Simulation summary

orthorhombic Sc3Se4 [Cmmm]; r²SCAN; ε″ (interband, 3 eV): 8.2; ε″ (interband, 5 eV): 8.2
tetragonal Ag2NdSi2 [I4/mmm]; r²SCAN; ε″ (interband, 3 eV): 14; ε″ (interband, 5 eV): 9.6
TiNbGaAl [Pmmm]; r²SCAN; ε″ (interband, 3 eV): 14; ε″ (interband, 5 eV): 10
rhombohedral PdSr2Zn [R3m]; r2SCAN+rVV10; ε″ (interband, 3 eV): 3.5; ε″ (interband, 5 eV): 1.9
hexagonal SiYZn [P-6m2]; r²SCAN; ε″ (interband, 3 eV): 11; ε″ (interband, 5 eV): 11
monoclinic Ag5Au5Ga2 [C2/m]; r²SCAN; ε″ (interband, 3 eV): 6.1; ε″ (interband, 5 eV): 4.2
La8PdCu2 [C2/m]; r²SCAN; ε″ (interband, 0.5 eV): 92; ε″ (interband, 0.75 eV): 63; ε″ (interband, 1 eV): 49; ε″ (interband, 1.25 eV): 39; ε″ (interband, 1.5 eV): 35; ε″ (interband, 2 eV): 22
hexagonal Ag3Cu2Y3 [P-62m]; r²SCAN; ε″ (interband, 3 eV): 7.8; ε″ (interband, 5 eV): 5.1
orthorhombic Al4PtY [Cmcm]; r²SCAN; ε″ (interband, 0.5 eV): 50; ε″ (interband, 0.75 eV): 37; ε″ (interband, 1 eV): 30; ε″ (interband, 1.25 eV): 31; ε″ (interband, 1.5 eV): 30; ε″ (interband, 2 eV): 23
tetragonal Ca2Ge3Pt7Sc [I-4m2]; r²SCAN; ε″ (interband, 0.5 eV): 53; ε″ (interband, 0.75 eV): 43; ε″ (interband, 1 eV): 35; ε″ (interband, 1.25 eV): 33; ε″ (interband, 1.5 eV): 32; ε″ (interband, 2 eV): 24
tetragonal AlMg6Sn [P4/mmm]; r²SCAN; ε″ (interband, 3 eV): 8.8; ε″ (interband, 5 eV): 1.4
CaCuGe [Pnma]; r²SCAN; ε″ (interband, 0.5 eV): 21; ε″ (interband, 0.75 eV): 24; ε″ (interband, 1 eV): 23; ε″ (interband, 1.25 eV): 15; ε″ (interband, 1.5 eV): 11; ε″ (interband, 2 eV): 15
ScCoRuP2 [I-4m2]; r²SCAN; ε″ (interband, 3 eV): 12; ε″ (interband, 5 eV): 8.8
hexagonal CuDyIn [P-62m]; r²SCAN; ε″ (interband, 0.5 eV): 26; ε″ (interband, 0.75 eV): 44; ε″ (interband, 1 eV): 35; ε″ (interband, 1.25 eV): 30; ε″ (interband, 1.5 eV): 29; ε″ (interband, 2 eV): 16
ThAu2Hg [Fm-3m]; r²SCAN; ε″ (interband, 0.5 eV): 73; ε″ (interband, 0.75 eV): 59; ε″ (interband, 1 eV): 39; ε″ (interband, 1.25 eV): 14; ε″ (interband, 1.5 eV): 11; ε″ (interband, 2 eV): 5.9
tetragonal CaIn15Sn4 [P4/mmm]; r²SCAN; ε″ (interband, 3 eV): 6.2; ε″ (interband, 5 eV): 1.5
rhombohedral GeP3Te4Y8 [R-3m]; r2SCAN+rVV10; ε″ (interband, 0.5 eV): 2.0; ε″ (interband, 0.75 eV): 1.0; ε″ (interband, 1 eV): 0.94; ε″ (interband, 1.25 eV): 0.82; ε″ (interband, 1.5 eV): 5.3; ε″ (interband, 2 eV): 7.0
hexagonal PTiW [P-62m]; r²SCAN; ε″ (interband, 0.5 eV): 38; ε″ (interband, 0.75 eV): 33; ε″ (interband, 1 eV): 26; ε″ (interband, 1.25 eV): 27; ε″ (interband, 1.5 eV): 24; ε″ (interband, 2 eV): 33
tetragonal Ag2CaInS4 [I-42m]; r²SCAN; ε″ (interband, 3 eV): 4.9; ε″ (interband, 5 eV): 8.2
tetragonal Ca2Rh4Sb3Zn [P-4m2]; r²SCAN; ε″ (interband, 3 eV): 7.5; ε″ (interband, 5 eV): 5.7
tetragonal Ge2Ni2ScSi [I4/mmm]; r²SCAN; ε″ (interband, 3 eV): 15; ε″ (interband, 5 eV): 11
YNiRhGe2 [P4/nmm]; r²SCAN; ε″ (interband, 0.5 eV): 64; ε″ (interband, 0.75 eV): 50; ε″ (interband, 1 eV): 31; ε″ (interband, 1.25 eV): 25; ε″ (interband, 1.5 eV): 22; ε″ (interband, 2 eV): 14
tetragonal AgAu3Ba2Sn4 [P-4m2]; r²SCAN; ε″ (interband, 0.5 eV): 58; ε″ (interband, 0.75 eV): 27; ε″ (interband, 1 eV): 20; ε″ (interband, 1.25 eV): 20; ε″ (interband, 1.5 eV): 18; ε″ (interband, 2 eV): 11
ScNiB3 [Cmcm]; r²SCAN; ε″ (interband, 3 eV): 14; ε″ (interband, 5 eV): 7.7